First-principles data

## (0001) surface of β-Si3N4 with NH2 and NH coverages of 6.0 and 6.0 nm⁻², Al atom (bonded to C and 2 Cl, and to N of the surface) of intact adsorbed AlMeCl2, coverage 0.67 per nm²
r2SCAN+rVV10 results
Al–C bond length: 1.95 Å
shortest Al–Cl bond length: 2.15 Å
d_max(Al–Cl): 2.16 Å
aluminum–nitrogen bond distance to the surface: 1.95 Å
vertical distance above the highest heavy atom of the adsorbate-free surface: 1.9 Å

## amorphous SiO2 with 4.1 F per nm², Al atom (in C2H6Al; bonded to 2 C, and to O and F of the surface) of reacted AlMe3 (split into C2H6Al (on F and O) and CH3 (on Si)), coverage 0.69 per nm²
r2SCAN+rVV10 results
remark: one small patch, and a learned potential made the glass; the surface is metastable, as it has a lower form; other products may be lower
Al–C bond length: 1.94 Å
aluminum–oxygen bond distance to the surface: 1.73 Å
aluminum–fluorine bond distance to the surface: 2.09 Å
vertical distance above the highest heavy atom of the adsorbate-free surface: 0.5 Å

## Ir(111) slab with a p(2×2) array of O adatoms in threefold fcc positions (¼ monolayer), Al atom (bonded to 2 C and Cl, and to O of the surface) of intact adsorbed AlMe2Cl, coverage 0.98 per nm²
r2SCAN+rVV10 results
remark: at best metastable, as a reacted form is lower
Al–C bond length: 1.95 Å
Al–Cl bond length: 2.35 Å
aluminum–oxygen bond distance to the surface: 1.85 Å
vertical distance above the highest heavy atom of the adsorbate-free surface: 1.8 Å

## gaseous triethylaluminium (AlEt3), Al atom (bonded to 3 C), isolated molecule
r2SCAN+rVV10 results
Al–C bond length: 1.96 Å